rigid-ion Morse (force field) gives Ba3SnTi2O9 in P4/mmm (-0.8% uniaxial strain parallel to [001]) an E(ε) − E(0) of 0.450 meV/atom and an applied uniaxial stress (σ > 0 for tension) of -1.374 GPa.

r²SCAN predicts that Pb2Si3C3Sn2 in R3m has a density of states N(E) averaged over approximately E_F ± 0.2 eV of 0.324 states/eV per atom.